1. Sr2ZnTe2F2 in P-4m2, +2.4% biaxial strain in the (100) plane: DFT (LDA) strain energy 8.548 meV/atom, average in-plane normal stress (+ tensile, − compressive) 2.443 GPa
2. BaCuSi in P-6m2: SG4 formation energy per atom -0.27 eV per atom
3. In2GaP2As in I-4m2, -1.5% biaxial strain in the (001) plane: DFT-r2SCAN lowest zone-centre optic mode frequency (negative when imaginary) 56.49 cm^-1, directionally averaged lattice thermal conductivity κ_L at 300 K 22.69 W m⁻¹ K⁻¹, lattice thermal conductivity perpendicular to the c axis at 300 K 25.34 W m⁻¹ K⁻¹, mean phonon thermal conductivity κ_ph at 300 K, excluding phonon-isotope scattering 22.93 W m⁻¹ K⁻¹
4. Lu4N3 in I4/mmm: optB88-vdW (remark: doubtful: it includes the strain energy of another functional's geometry) formation energy per atom -1.76 eV per atom
5. CaYIr3Rh in R3m: PET-OMAD-S (machine-learned potential) formation energy per atom -0.60 eV per atom
6. intermetallic CoPt7 in I4/mmm: DFT-HSE06 formation energy per atom -0.23 eV per atom
7. HfRh2Ga in I4/mmm: DFT-PBEsol average volume per atom 15.1 Å^3/atom
8. Cd2Zn3S3Se2 in R3m: DFT-PBEsol lowest zone-centre optic mode frequency (negative when imaginary) 30.27 cm^-1